C₂HfNb (P4/mmm, tetragonal)
functional: GGA-PBEsol
lowest optical phonon at the zone centre (negative if imaginary): 192.6 cm⁻¹

F₃PY₂ (Cmmm, orthorhombic)
functional: GGA-PBEsol
remark: doubtful: two programs disagree under PBEsol
lowest optical phonon at the zone centre (negative if imaginary): -61.76 cm⁻¹

Cs2PdC2 (P-3m1)
functional: GGA-PBEsol
lowest optical phonon at the zone centre (negative if imaginary): 26.43 cm⁻¹
mean electronic relative permittivity: 5.392
long-wavelength refractive index (mean over directions): 2.322

C₅HfW₄ (R-3m, rhombohedral)
functional: PET-OMat-S (machine-learned potential)
lowest optical phonon at the zone centre (negative if imaginary): 62.49 cm⁻¹

wurtzite AlP (P63mc), -1% uniaxial strain along [1-100]
functional: PET-OMAD-S (machine-learned potential)
lowest optical phonon at the zone centre (negative if imaginary): 95.18 cm⁻¹

Sc2AlN3 (I4/mmm)
functional: GGA-PBE
lowest optical phonon at the zone centre (negative if imaginary): 74.89 cm⁻¹

L12 Pd3Sn (Pm-3m), -0.5% uniaxial strain along [111]
functional: MACE-MPA-0+D3(BJ) (machine-learned potential)
lowest optical phonon at the zone centre (negative if imaginary): 117.5 cm⁻¹

CoN (F-43m), -3.6% uniaxial strain along [111]
functional: PET-OMAD-S (machine-learned potential)
lowest optical phonon at the zone centre (negative if imaginary): 617.0 cm⁻¹

BeHgZn6S8 (P3m1)
functional: PET-MAD-S 1.6 (machine-learned potential)
lowest optical phonon at the zone centre (negative if imaginary): 23.14 cm⁻¹

CuO₂Sn, freestanding sheet, strained +2.25% along both in-plane axes
functional: GGA-PBEsol
lowest optical phonon at the zone centre (negative if imaginary): 149.2 cm⁻¹

Pb₃Si (R3m, rhombohedral)
functional: GGA-PBE
lowest optical phonon at the zone centre (negative if imaginary): 22.82 cm⁻¹

4H-Ge (P63/mmc)
functional: PET-OMAD-S (machine-learned potential)
lowest optical phonon at the zone centre (negative if imaginary): 48.00 cm⁻¹